ZnMoF₆ (R-3) by GW (G0W0 from r²SCAN) → quasiparticle weight at valence top 0.70, quasiparticle weight at conduction bottom 0.68